Computed values

Formula  Case  Functional  Remark  Final-state (screening) part of the Al 2p3/2 shift (relative to the substrate's own line) [eV]
AlN(0001), with three F for every four top Al atoms  surface Al atom (bonded to 3 N; 2.1 Å below the adsorbate-free surface's top heavy atom) beside intact adsorbed GaMe3, coverage 1.00 per nm²  r²SCAN ΔSCF on r²SCAN+rVV10 geometries  its lab check passed, but had no case like this; the slab has an unscreened polarization field; at best metastable, as a reacted form is lower; a bond of the surface opens  0.20